Formula  Symmetry  System  Method  Remark  Result
a-HfO$_{2}$ slab with 6.7 surface OH per nm²  -  H2O adsorbed on a full inhibitor layer of CF3COOH (bound by CF3COOH + OH* → C2O2F3* + H2O; 4.2 per nm²), 1.19 nm² cell  r2SCAN+rVV10  this method missed its lab check on layers' densities and losses; one patch of a glass that a learned potential made  molecular adsorption energy, E(surface + molecule) − E(surface) − E(molecule) -1.26 eV
bare α-Al2O3(0001)  -  ordered monolayer of the carboxylic acid C12H24O2 (R-COOH → RCOO* + H*, R = undecyl, H* on a surface anion), 5.11 molecules per nm², 1 per cell  rev-vdW-DF2  this kind of calculation missed its lab check  film thickness from the topmost atom of the uncoated substrate to the topmost atom of the monolayer, ignoring hydrogen 15.1 angstrom
gaseous CH2Cl  -  name: chloromethyl radical  binary-encounter-Bethe (BEB) theory on Hartree-Fock orbitals with an ωB97M-V threshold  not checked against measurements  total ionization cross section at an incident electron energy of 70 eV 5.88 Å²; total ionization cross section at an incident electron energy of 100 eV 5.67 Å²; total ionization cross section at an incident electron energy of 200 eV 4.42 Å²; total ionization cross section at an incident electron energy of 500 eV 2.55 Å²; total ionization cross section at an incident electron energy of 1000 eV 1.53 Å²
initially bare Pt(111), after adsorbing 3.7 H per nm²  -  0.80 nm² cell  r2SCAN+rVV10  r2SCAN+rVV10's magnetism here may be an artefact  number of severed backbonds in the slab cell 0.0
Si  -  Cr interstitial defect (Cr$_{i}$), charge +1, spin 5/2, about Td symmetry, nucleus: Si with 4 Si at 2.33 to 2.42 Å and 1 Cr at 2.47 Å, 2.47 Å from the atom with the most spin, mean of 4 alike  DD-PBE0 on HSE06 geometries  -  Voronoi atomic spin population ρ 0.110 electrons
gas-phase reaction GaBr3(OMe2) → GaBr3 + Me2O  -  -  a collision-limit estimate on r2SCAN-D4//PBE0-D3(BJ)  not checked against measurements  log10 of the upper limit to the high-pressure-limit rate constant (s⁻¹) at 200 °C 8.0; log10 of the upper limit to the high-pressure-limit rate constant (s⁻¹) at 300 °C 9.7; log10 of the upper limit to the high-pressure-limit rate constant (s⁻¹) at 400 °C 10.9
gaseous Sn(OH)(OiPr)  -  name: hydroxo(isopropoxo)tin  binary-encounter-Bethe (BEB) theory on Hartree-Fock orbitals with an ωB97M-V threshold  not checked against measurements  total ionization cross section at an incident electron energy of 70 eV 14.6 Å²; total ionization cross section at an incident electron energy of 100 eV 14.4 Å²; total ionization cross section at an incident electron energy of 200 eV 11.6 Å²; total ionization cross section at an incident electron energy of 500 eV 6.86 Å²; total ionization cross section at an incident electron energy of 1000 eV 4.18 Å²
gaseous MoHF4  -  name: tetrafluorohydridomolybdenum  ωB97M-V//ωB97X-D3(BJ)  -  Mo 4d character of the orbital vacated on vertical ionization 68 %; F 2p character of the orbital vacated on vertical ionization 27 %; proportion of the orbital vacated on vertical ionisation lying outside the occupied shells of the free atoms 5 %; rms radius of the hole orbital for vertical ionization 1.3 angstrom
C diffusion into the Ir(111) surface  -  1.7 C atoms/nm², from its most stable site on the surface to that up to 2.15 Å deep  BEEF-vdW on rescaled rev-vdW-DF2 geometries  -  ZPE-uncorrected overall barrier 1.66 eV
film of SiO$_{2}$ on (110) Si$_{0.75}$Ge$_{0.25}$ fully strained to Si  -  O atom (bonded to 2 Si at 1.61 Å with an angle of 142°; 4.1 Å from the defect's centre; 3.6 Å into the amorphous SiO2 from the interface) at a Si dangling bond (backed by three O) (charge 0; spin moment 1 μB; 4.3 Å into the amorphous SiO2 from the interface) in a stack  PBEsol ΔSCF on HSE06 geometries  atoms' shifts narrowly missed their lab check; one small model of the interface  O 1s binding-energy shift excluding final-state screening, vs. the same atom with no defect 0.00 eV; final-state (screening) contribution to the O 1s binding energy shift relative to the same atom in the defect-free structure 0.00 eV
(101) face of alpha-cristobalite SiO$_{2}$ carrying 4.9 hydroxyls per square nanometre as single silanols  -  O atom (in C3H9O3Si; bonded to 2 O) of the adsorbed product of the step O-SiMe3* + O3 → O-SiMe2(CH2-OOOH)* (earlier: SiMe3(NMe2) binds at O-H and loses NMe2 as HNMe2), coverage 0.61 per nm²  r2SCAN ΔSCF on r2SCAN+rVV10 geometries  its lab check passed, but had no case like this; the product may have lower forms  initial-state contribution to the O 1s core-level shift relative to the substrate peak 3.06 eV
Ru(0001) with one hcp-bound O atom per four top-layer Ru atoms (2×2 periodicity)  -  surface O atom (bonded to Ru, and to Al of the adsorbate; 0.8 Å above the adsorbate-free surface's top heavy atom) beside reacted AlH3(NMe3) (split into C3H11AlN (on O and Ru) and H (on Ru)), coverage 0.99 per nm²  r2SCAN+rVV10  other products may be lower  d(O–Ru) 2.02 angstrom; d(O–Al_ads) 1.72 angstrom
gas-phase ligand-exchange reaction MoOCl$_{3}$ + Al(CH$_{3}$)$_{3}$ → MoO(CH$_{3}$)Cl$_{2}$ + Al(CH$_{3}$)$_{2}$Cl  -  -  PBE0-D3(BJ)//ωB97X-D3(BJ)  not checked against measurements  molar reaction enthalpy Δ$_{r}$H at T = 298 K -77.1 kJ mol⁻¹
TiN(100) (clean surface)  -  F atom (bonded to Ti of the surface) of reacted hexafluoroacetylacetone (enol) (split into C5H2F5O2 (on Ti) and F (on Ti)), coverage 0.86 per nm²  r2SCAN ΔSCF on r2SCAN+rVV10 geometries  not checked against measurements; other products may be lower  core-level F 1s binding-energy shift (relative to F bonded to C in gaseous Hhfac, 1.34 Å from its heavy neighbour, after adding the adsorbate-free surface's work function) -7.86 eV; initial-state part of the F 1s shift (relative to F bonded to C in gaseous Hhfac, 1.34 Å from its heavy neighbour, after adding the adsorbate-free surface's work function) -4.33 eV; final-state (screening) part of the F 1s shift (relative to F bonded to C in gaseous Hhfac, 1.34 Å from its heavy neighbour, after adding the adsorbate-free surface's work function) -3.53 eV
θ-CuAl2  I4/mcm  Ni on Cu's site  r2SCAN  not checked against measurements  V$_{rel}$ -2.8 Å3; slope of the defect formation energy versus biaxial strain in the (001) plane (tensile positive) 19 meV/%; strain coefficient of the formation energy for uniaxial stress along [100], tension positive 6 meV/%
amorphous MoO3 with 4.1 OH per nm² (a model of molybdenum's native oxide)  -  tetrakis(dimethylamido)hafnium adsorbed on a full inhibitor layer of aniline (bound by aniline + OH* → C6H6N* + H2O; 2.7 per nm²), 1.46 nm² cell  HSE06-D3(BJ)//r2SCAN+rVV10  not checked against measurements; one patch of a glass that a learned potential made  molecular adsorption energy, E(surface + molecule) − E(surface) − E(molecule) -1.97 eV
tetragonal Zr$_{2}$Si  I4/mcm, #140  Zr self-interstitial (Zr$_{i}$), in an open site, not as a dumbbell, lowest such form found  PBEsol + dilute-defect thermodynamics with r2SCAN vibrations  not checked against measurements  base-10 logarithm of the equilibrium number of defects per lattice site at 400 °C in the stoichiometric compound -40.8; log10 of the equilibrium defect concentration per lattice site at 400 °C with 0.2 at.% excess Si -45.7; log10 of the equilibrium defect concentration per lattice site at 400 °C with 0.2 at.% excess Zr -34.9
gaseous SiH2(NH2)  -  name: amidodihydridosilicon  ωB97X-D3(BJ)  -  stockholder (Hirshfeld) charge on Si 0.22 e; Hirshfeld partial charge of each terminal H ligand at the Si center -0.07 e; Hirshfeld fragment charge of the amide (NH2) ligand -0.07 e; Hirshfeld ρ$_{s}$(Si) 0.73; Hirshfeld spin population on each terminal H atom bonded to the central Si 0.06; Hirshfeld-integrated spin density on the amide (NH2) ligand 0.15
interstitial H in amorphous In-Ga-Zn-O with an In:Ga:Zn atomic ratio of 2:3:1  -  -  HSE06 (relaxed in HSE06)  a learned potential made the glass; not checked against measurements; the RPA puts such levels lower in energy; some of its traps are shallow in r2SCAN, and may ionise in a larger cell  standard deviation over samples of the +1/-1 transition level, between each charge's most stable site 0.17 eV
SnF$_{4}$ (bulk)  I4/mmm  etch reaction SnF4(s) + 4 Hacac(g) → Sn(acac)4(g) + 4 HF(g)  rev-vdW-DF2//r2SCAN+rVV10  only r2SCAN+rVV10 has a lab check's verdict  energy change of the overall reaction per etched atom 2.06 eV
Re substituting for W in an isolated 2H-WSe$_{2}$ monolayer biaxially compressed by 2%  -  -  r2SCAN+rVV10  such values missed their lab check  E(1+/0) - E$_{VBM}$ 1.09 eV; E$_{CBM}$ - E(1+/0) 0.68 eV; ε(+1/0) vs. vacuum -4.18 eV; E(0/1-) - E$_{VBM}$ 1.77 eV; E$_{CBM}$ - E(0/1-) 0.00 eV; ε(0/-1) vs. vacuum -3.50 eV
hydroxylated monoclinic ZrO2(-111), with 4.5 bridging OH per nm²  -  reaction O-H* + Ru(EtCp)2 → O-Ru(EtCp)* + EtCpH (Ru(EtCp)2 = bis(ethylcyclopentadienyl)ruthenium) at a full inhibitor layer of (dimethylamino)trimethylsilane (bound by SiMe3(NMe2) + H* → SiC3H9* + C2H7N; 3.0 per nm²), less one molecule per cell,, 1.33 nm² cell, gas at 10 Pa  transition-state theory on rev-vdW-DF2//r2SCAN+rVV10  not checked against measurements; with estimated vibrations  log10 of net reaction events per site per second at 150 °C, disregarding competing reactions -28.9; log10 of net reaction events per site per second at 250 °C, disregarding competing reactions -23.7; log10 of net reaction events per site per second at 350 °C, disregarding competing reactions -20.2
a shorted capacitor of tetragonal (P4mm) BaTiO3 (001) between Pt(001) electrodes  -  13 cation planes thick, ending in BaO, fcc Pt strained to fit the film, abrupt single-domain model  HSE06 band edges on the r2SCAN+rVV10 line-up  this method missed its lab check  Schottky barrier for electrons Φ$_{Bn}$ (P away from the contact) 0.98 eV; conduction-band offset from the electrode Fermi level (P toward the interface) 1.41 eV; hole barrier Φ$_{h}$ at the interface with negative bound polarization charge 2.36 eV; p-type SBH (polarization into the interface) 1.93 eV
93° ($\bar{1}$ $\bar{1}$ 0)/(1 4 $\bar{3}$) asymmetric grain boundary in FeB-type TiSi  -  -  PBEsol  not checked against measurements; a lower structure may exist  GB energy 1.48 J/m2
the bcc Mo(110) / one sheet of graphene / bcc Mo(110) junction  -  listed from the bottom up, matched at 6:8:6 surface cells, strained by up to 2.3%, each crystal's close-packed rows turned from the last one's by 7° then 7°, taking the sheet's zigzag rows  vdW-DF-cx  the same calculation in r2SCAN missed its lab check; an idealized interface; a layer is distorted or partly rebuilt  work of adhesion (between the graphene and the upper Mo) 1.50 J/m²
CH$_{3}$C(CH$_{2}$)(CH$_{3}$)N* → CH$_{3}$C(CH$_{3}$)N* + CH$_{2}$* on W(110)  -  -  r2SCAN+rVV10//rev-vdW-DF2  the same calculation in rev-vdW-DF2 missed its lab check  reaction barrier measured from the adsorbed reactant 0.53 eV
the reaction CH2CHCC* → CHCHCC* + H* on Si-terminated PtSi(011) (axes b < a < c)  -  -  r2SCAN+rVV10//rev-vdW-DF2  the same calculation in rev-vdW-DF2 missed its lab check; the surface itself rearranges  reaction barrier measured from the adsorbed reactant 1.15 eV
aqueous [Ce(HO2)3(H2O)4]⁺  -  roughly bicapped square antiprismatic, singlet, ligand bound by 3 O and 3 OH, protonated at coordinated O ×3; ligand, in any protonation state: peroxide  ωB97M-V/SMD//B3LYP-D4 with no outer waters  -  energy of the highest occupied molecular orbital -10.099 eV; lowest unoccupied molecular orbital (LUMO) energy (state may be diffuse) -0.983 eV; ΔG$_{solv}$ (implicit solvent) -393.6 kJ mol⁻¹; μ (center-of-mass origin) 8.62 D
B substituting for Si at the coincidence interface of B20 CoSi(001) with Ta-terminated WC-type TaN(0001)  -  one solute atom per 1.54 nm², matched at 8:21 surface cells, rotated by 0°, TaN strained by -0.5% and -1.5%  r2SCAN  this method missed its lab check; an idealized interface, with no sites tried inside the TaN; the host has moments that may be an artifact; the interface was relaxed in a higher electronic state; the conductor would break within itself first  effect of solute on work of separation, per solute atom, Rice-Wang (positive = cohesion-enhancing, negative = embrittling), CoSi-side fracture surface carrying the solute 1.24 eV; change in work of separation per unit area, solute on the CoSi fracture surface 0.13 J/m2
cubic Co  Fm$\bar{3}$m, #225  H hopping between interstitial positions, ferromagnetic, no tunneling, under 1 bar of H2, as if the solution stayed dilute and no compound formed  PBEsol + harmonic transition-state theory on rescaled RPBE geometries and vibrations  the same calculation in RPBE missed its lab check on activation energies  log10 P (permeability in atoms/m/s, T = 400 °C) 15.9; log10 P (permeability in atoms/m/s, T = 800 °C) 17.3
low-density amorphous InGaZnO$_{4}$ (5.24 g/cm³)  -  O atom (bonded to 2 Ga and 2 Zn; 3.80 Å from the defect) at an O vacancy (charge 0; the missing O was bonded to 2 In and 2 Zn; nearest metals In at 1.7 Å, Zn at 1.9 Å, In at 2.1 Å, Zn at 2.1 Å and Ga at 3.4 Å)  HSE06 on r2SCAN geometries  such values missed their lab check; a learned potential made the glass  C_Q (e²qQ/h) of ¹⁷O -3.04 MHz
amorphous In-Ga oxide (In:Ga = 1:5)  -  Ga atom (bonded to 5 O; 2.39 Å from the defect) at an O vacancy holding two H (charge +2; as one H on metal and a hydroxyl; the missing O was bonded to 1 In and 3 Ga; nearest metals Ga at 1.9 Å, Ga at 2.2 Å, Ga at 2.3 Å, In at 2.5 Å and Ga at 3.6 Å)  HSE06 on r2SCAN geometries  such values missed their lab check; a learned potential made the glass  NQCC C_Q for Ga-71 -30.7 MHz